First-principles data

HSE06-D3(BJ)//r2SCAN+rVV10 with a ωB97M-V cluster correction gives the etch step (*O)3Si(NH2) + HCl(g) → (*O)3SiCl + NH3(g) (HCl replacing NH2) on α-cristobalite SiO2(101) with 4.9 NH2 per nm² (1.63 nm² cell) (remark: r2SCAN+rVV10 missed its lab check on barriers; a higher saddle may lie on the way; a lower path may exist; a proton is already shared or passed in the adsorbed state; the saddle covers only a later part of the step; the surface is metastable, as it has a lower form) an activation barrier relative to the adsorbed reactants of 1.10 eV.